Simulation summary

Task: estimate the SevenNet-l3i5 (machine-learned potential) result for the (11-20) surface of CoNi2Si6 (P-3m1) (film 3.8 angstroms in thickness).
Answer: surface energy 1.41 J/m²

Task: estimate the GGA-PBEsol result for the (10-10) surface of Zr2NbN3 (P-3m1) (film 11.1 angstroms in thickness) (remark: doubtful: it includes the strain energy of another functional's geometry).
Answer: surface energy 2.76 J/m²

Q: What does GGA-PBE give for the (10-10) surface of CaMgS2 (R-3m) (6.7 Å film)?
A: The surface energy is 0.88 J/m².

Q: What does PET-OMAD-S (machine-learned potential) give for the (110) surface of RuCuAl2 (P4/mmm) (film 6.5 angstroms in thickness)?
A: The surface energy is 1.84 J/m².

Task: estimate the r2SCAN meta-GGA result for the (111) surface of antifluorite dilithium oxide (film 15.9 angstroms in thickness) (remark: doubtful: it includes the strain energy of another functional's geometry).
Answer: surface energy 0.63 J/m²

Q: What does r2SCAN meta-GGA give for the (0001) surface of hcp La (P63/mmc) (8.9 Å film)?
A: The surface energy is 0.80 J/m².

Q: What does GGA-PBEsol give for the (100) surface of monostrontium ruthenate (Pnma) (film 5.5 angstroms in thickness)?
A: The surface energy is 1.14 J/m².

When Al (Fm-3m) is measured, the mean surface energy is 0.98 J/m² (solid-vapor surface).
Task: estimate the GGA-PBEsol result for the (001) surface of aluminium (film 8.0 angstroms in thickness) (remark: doubtful: it includes the strain energy of another functional's geometry).
Answer: surface energy 1.09 J/m²

Task: estimate the PET-OMat-S (machine-learned potential) result for the (11-20) surface of Cd2SSe (R-3m) (6.0 Å film).
Answer: surface energy 0.58 J/m²

Q: What does r2SCAN meta-GGA give for the (11-20) surface of magnesium silicon nitride (P3m1) (film 6.2 angstroms in thickness)?
A: The surface energy is 1.11 J/m².

Task: estimate the EAM (force field) result for the (11-20) surface of TiCu (P-6m2) (5.3 Å film).
Answer: surface energy 1.67 J/m²

Q: What does PET-OMat-S (machine-learned potential) give for the (100) surface of Bi2Se3 (Pnma) (11.6 Å film)?
A: The surface energy is 0.04 J/m².

Q: What does PET-OMat-S (machine-learned potential) give for the (001) surface of MnP-type platinum monosilicide (film 8.9 angstroms in thickness)?
A: The surface energy is 1.37 J/m².

Q: What does DFT-LDA give for the (11-20) surface of ZrSiC2 (R3m) (4.9 Å film) (remark: doubtful: it includes the strain energy of another functional's geometry)?
A: The surface energy is 1.90 J/m².

Q: What does GGA-PBE give for the (010) surface of palladium diselenide (Pa-3) (film 12.5 angstroms in thickness)?
A: The surface energy is 0.21 J/m².

Task: estimate the PET-MAD-S 1.6 (machine-learned potential) result for the (100) surface of LaCu2Si2 (I4/mmm) (film 8.2 angstroms in thickness).
Answer: surface energy 1.44 J/m²

Task: estimate the r2SCAN meta-GGA result for the (11-20) surface of NaHFCl (R3m) (film 4.1 angstroms in thickness).
Answer: surface energy 0.13 J/m²

Q: What does GGA-PBE give for the (010) surface of ordered Sc0.75Al0.25N (C2/m) (film 4.7 angstroms in thickness)?
A: The surface energy is 2.78 J/m².

Task: estimate the r2SCAN meta-GGA result for the (111) surface of Fe3Ge (Pm-3m) (6.3 Å film) (remark: doubtful: it includes the strain energy of another functional's geometry).
Answer: surface energy 1.79 J/m²

Task: estimate the MACE-MPA-0 (machine-learned potential) result for the (10-11) surface of corundum-type gallium sesquioxide (film 6.2 angstroms in thickness).
Answer: surface energy 0.64 J/m²

Task: estimate the GGA-PBEsol result for the (001) surface of Cu3Zn2 (Immm) (film 6.7 angstroms in thickness) (remark: doubtful: it includes the strain energy of another functional's geometry).
Answer: surface energy 1.78 J/m²

Experiment gives Ni (Fm-3m) a mean surface energy of 2.385 J/m² (high temperature, printed temperature unit doubtful).
Task: estimate the GGA-PBEsol result for the (001) surface of nickel (film 8.7 angstroms in thickness).
Answer: surface energy 2.67 J/m²

Q: What does GGA-PBEsol give for the (100) surface of BaLa2Cl8 (C2/m) (film 8.4 angstroms in thickness)?
A: The surface energy is 0.22 J/m².

Q: What does GGA-PBE give for the (110) surface of ordered Hf0.5Ti0.5Si2 (F222) (film 6.3 angstroms in thickness) (remark: doubtful: it includes the strain energy of another functional's geometry)?
A: The surface energy is 2.22 J/m².